Q: What does PBEsol give for ScGaAl2N4 in #65 (remark: without LO-TO splitting)?
A: The top zone-centre optical mode is 737 cm-1.

Q: What does PBEsol give for MgHg5S5Se in #8?
A: The heat of formation is -0.39 eV atom⁻¹.